{"compound": "trigonal CsTi₁₈Ga₆C₉O₆", "space_group": "P-31m", "method": "r2SCAN meta-GGA", "volume [Å³ per atom]": 13.8}